In2SeS in Pmn21 / r2SCAN+D4 (remark: doubtful: it relaxed to a cell whose proportions differ from the given one's by over 8%) / formation energy per atom -0.70 eV atom⁻¹